Task: estimate the r2SCAN result for Al$_{6}$B$_{4}$Mo$_{4}$Ru (space group No. 71).
Answer: D$_{calc}$ 6.37 g/cm³, energy above the lowest-energy combination of other phases 5 meV atom⁻¹, cohesive energy (E$_{coh}$) 5.54 eV/atom and electronic DOS g(E$_{F}$) 0.19 per eV per atom

Task: estimate the r2SCAN result for the (110) surface of Cu3In7 (space group Im-3m).
Answer: γ$_{surf}$ 0.6 J m-2

Task: estimate the r2SCAN+rVV10 result for the (110) ordered InAs$_{0.125}$P$_{0.875}$ surface (space group No. 216).
Answer: γ$_{surf}$ 0.8 J m-2

Q: What does r2SCAN give for the (11-22) BPt surface (space group No. 194) (remark: perhaps lowered by a distortion)?
A: The γ$_{surf}$ is 0.5 J m-2.

Task: estimate the r2SCAN result for LiAlWSiN4 (space group R3m).
Answer: shear modulus 119 GPa and Young modulus 295 GPa

Task: estimate the r2SCAN+rVV10 result for the (01-12) surface of Nd2BiO2 (space group P-3m1).
Answer: γ$_{surf}$ 1.0 J m-2

Q: What does r2SCAN give for Ga$_{5}$InN$_{6}$ (space group No. 26)?
A: The formation energy from the elements is -0.5 eV/atom.

Task: estimate the r2SCAN result for La$_{3}$S$_{4}$ (space group No. 65).
Answer: total magnetic moment per atom 0.0 Bohr magnetons per atom

Q: What does r2SCAN+U give for Cr$_{12}$Cs$_{4}$Ni$_{8}$O$_{48}$RbTl$_{3}$ (space group No. 146) (temperature: 300) (remark: without scattering by spins)?
A: The lattice thermal conductivity along the most conductive direction at 300 K (BTE, r2SCAN+U) is 0.69 W/m·K, the κ$_{l}$,avg (300 K, isotopically pure, BTE, r²SCAN+U) is 0.68 W/m·K, the BTE-calculated LTC along the a axis at 300 K using r2SCAN+U is 0.69 W/m·K, the b-axis κ$_{L}$ at 300 K from the phonon BTE with r2SCAN+U is 0.69 W/m·K and the r²SCAN+U Boltzmann transport lattice thermal conductivity κ$_{lat}$ along [001] at 300 K is 0.65 W/m·K.

Task: estimate the r2SCAN result for Ga$_{4}$InMg$_{2}$ (space group No. 139).
Answer: formation energy from the elements -0.1 eV/atom

Task: estimate the r2SCAN result for the (331) Ru$_{2}$ScZr surface (space group No. 225).
Answer: γ$_{surf}$ 2.5 J m-2

Q: What does HSE06, with r2SCAN's spin-orbit correction give for Zn2GeSiAs4 (space group I-4) (wavelength: 630, thickness: 500, diameter: 5, bias: 0, gap: HSE06, bands: semilocal)?
A: The computed energy gap of the photodiode's absorbing layer is 1.34 eV.

Task: estimate the r2SCAN result for B$_{4}$BeSc (space group No. 65).
Answer: volume 8 Å^3/atom

Q: What does r2SCAN+rVV10 give for CaTe$_{4}$Y$_{3}$ (space group No. 221)?
A: The formation energy from the elements is -1.6 eV/atom.

Q: What does r2SCAN give for B$_{12}$Ta$_{5}$ (space group No. 166)?
A: The resistivity ρ at 300 K is 14 μΩ-cm.

Task: estimate the r2SCAN+rVV10 result for CaPb$_{2}$Se$_{4}$Sn (space group No. 123).
Answer: volume 28 Å^3/atom